{"formula": "bare W(110)", "case": "WCl5 adsorbed on a full inhibitor layer of (dimethylamino)trimethylsilane (bound by SiMe3(NMe2) → SiC5H14N* + ½ H2; 2.0 per nm²), 1.48 nm² cell", "xc": "r2SCAN+rVV10", "remark": "the inhibitors move aside, over an unknown barrier", "minimum Cl(molecule)–W(surface) distance [Å]": 2.47, "minimum distance between tungsten atoms of the molecule and surface tungsten atoms [Å]": 2.63, "z(W, precursor) − z(top heavy atom, undisturbed layer) [Å]": -2.6, "Q_Bader(adsorbate) [e]": -1.93}